{"compound": "anatase titanium(IV) oxide", "space_group": "I4_1/amd, no. 141", "system": "Ti-site Fe, charge +1, spin 3/2, about D2d symmetry, nucleus: Ti with 6 O at 1.88 to 2.01 Å, 3.04 Å from the atom with the most spin, mean of 4 alike", "method": "PBEsol on HSE06 geometries", "remark": "not checked against measurements; a lower, rearranged state exists", "quadrupole coupling constant eQV_zz/h for titanium-47 [MHz]": 7.38}